First-principles data

Compound & Space group & Method & Result \\
\hline
Ti3GeO8 & C222 & hybrid DFT (HSE06) & calculated band gap E$_g$ 3.98 eV \\
As1 In1 Si1 & Imm2 & r2SCAN+rVV10 & ΔH$_f$ -0.15 eV per atom \\